DFT results

When the neutral Si vacancy (VSi) (site 3 of 5) in ordered RuGe<sub>0.125</sub>Si<sub>0.875</sub> in P4/mmm, tetragonal (32-atom supercell, referenced to the pure elements) is calculated with GGA-PBEsol, the formation energy is 1.59 eV.
When Sn3Ge3STe5 in P1 is calculated with HSE, the calculated widest band gap in the vicinity of the Fermi level is 0.380 eV and the calculated highest occupied to lowest unoccupied eigenvalue gap is 0.380 eV.
We ran r²SCAN on the neutral B vacancy (VB) in GaPbBO<sub>4</sub> in Pnma, orthorhombic (28 atoms/cell) and found that its total magnetic moment per cell is 3 μB and its largest single-site spin moment (m<sub>max</sub>) is 0.787 μB.
When the (11-20) facet of pilsenite (Bi<sub>4</sub>Te<sub>3</sub>) in R-3m, rhombohedral (9.0 Å thick) is calculated with DFT-LDA (remark: doubtful: the gap is so narrow that the bands may be crossed or inverted), the calculated electronic band gap is 0.14 eV.
We ran r²SCAN on ordered In<sub>0.2</sub>Al<sub>0.8</sub>P<sub>0.8</sub>As<sub>0.2</sub> in R3m, rhombohedral and found that its effective mass of electrons is 0.34 mₑ.
When the AlMoTi<sub>2</sub> (110) surface in P4/mmm, tetragonal (9.1 Å thick) is calculated with HSE, the calculated electronic band gap is 0.00 eV.
We ran PET-OMAD-S (machine-learned potential) on the neutral Mg vacancy (VMg) in AuPt<sub>5</sub>Mg<sub>2</sub> in Pbam, orthorhombic (32-atom supercell, referenced to the pure elements) and found that its formation energy is 3.07 eV.
We ran r²SCAN on S at the O position (site 1 of 3) in monoclinic Rb₂MoO₄ (1 in every 16 substituted) and found that its length of lattice vector a is 12.84 Å, its b is 6.470 Å, its unit-cell edge length c is 7.970 Å, its average distance from the dopant site to its nearest neighbor is 2.215 Å and its relative variation of the volume per atom is 4.909 %.
We ran HSE on Sn<sub>3</sub>La<sub>5</sub>O in Fmmm, orthorhombic and found that its density of states within about 0.4 eV of the Fermi energy is 0.588 states/eV per atom.
We ran r²SCAN on a neutral La vacancy in La2Ni3AuAs4 in P-4m2 (30-atom cell) and found that its mean outward relaxation of the nearest neighbours around the defect is -0.023 Å and its maximum displacement of a host atom from its unrelaxed position is 0.143 Å.
We ran r²SCAN on the Bi<sub>4</sub>Y<sub>5</sub>S (110) surface in I4/m, tetragonal (6.8 Å thick) and found that its mean distance to the closest neighbouring atom is 2.977 Å, its distance between the top and bottom atomic planes of the slab is 5.763 Å and its minimum interatomic distance is 2.707 Å.
We ran r²SCAN on Ru replacing Ir (RuIr) in IrFe<sub>2</sub>Ti in F-43m, cubic (1/8 substitution) (remark: doubtful) and found that its ΔE<sub>sub</sub> is 0.67 eV.
We ran GGA-PBEsol on Au replacing Ag (AuAg) (site 2 of 3) in Ag<sub>3</sub>Co<sub>5</sub> in P3m1, trigonal (doped with 16.7% gold) and found that its density of states within about 0.4 eV of the Fermi energy is 0.932 states/eV per atom, its electron spin polarization in an energy window around E<sub>F</sub> is -64.93 %, its total magnetic moment per cell is 16.84 μB and its largest single-site spin moment (m<sub>max</sub>) is 1.774 μB.
When a neutral H interstitial (H<sub>i</sub>) in InY<sub>3</sub>O in P6<sub>3</sub>/mmc, hexagonal (30 atoms/cell) is calculated with TM, the density of states within about 0.4 eV of the Fermi energy is 0.749 states/eV per atom.
We ran BEEF-vdW on Sr3Rh4Bi4 in I-42m and found that its density of states within about 0.4 eV of the Fermi energy is 0.746 states/eV per atom, its electron spin polarization in an energy window around E<sub>F</sub> is 5.73 % and its largest single-site spin moment (m<sub>max</sub>) is 0.274 μB.
When the (100) surface of KBH4 in P42/nmc (4.6 Å film) is calculated with HSE, the surface energy is 0.19 J m-2.
When the NiPt<sub>3</sub>Fe<sub>4</sub> (110) surface in P4/mmm, tetragonal (3.8 Å thick) is calculated with PBEsol+SOC, the vacuum work function is 5.01 eV.
When the neutral Al vacancy (VAl) (next to 11 Al and 1 Ni) in Al<sub>8</sub>Ni in I4/mmm, tetragonal (supercell size: 27 atoms, chemical potential limit: Ni-rich) is calculated with GGA-PBEsol (remark: doubtful), the formation energy is 0.78 eV.
We ran GGA-PBEsol on the InZnAgTe<sub>3</sub> (010) surface in Cm, monoclinic (6.7 Å thick) and found that its surface energy is 0.32 J m-2.
We ran GGA-PBEsol on Y9Cu2Pd22Au3 in P1 (far pair) and found that its density of states within about 0.4 eV of the Fermi energy is 0.451 states/eV per atom and its pair interaction energy (negative = attractive) is 0.040 eV.
When a neutral Pt-on-Co antisite (PtCo) in AlCu<sub>12</sub>PtCo<sub>2</sub> in C2/m, monoclinic (32-atom supercell, referenced to the pure elements) is calculated with GGA-PBEsol, the formation energy is -1.08 eV.
We ran MACE-MPA-0 (machine-learned potential) on the (10-10) surface of TiIrPt in P63/mmc (11.3 Å film) and found that its surface energy is 2.17 J m-2.
We ran r²SCAN on the AgRaSF (100) surface in P4/nmm, tetragonal (6.4 Å thick) and found that its surface energy is 0.63 J m-2.
When the (101) surface of MgTi2Pt2 in P4/mbm (9.6 Å film) is calculated with r²SCAN (remark: doubtful: the cells may differ in a second way, such as a distortion that only some of them made, so their differences needn't come from the stated change), the density of states within about 0.2 eV of the Fermi energy is 0.829 states/eV per atom.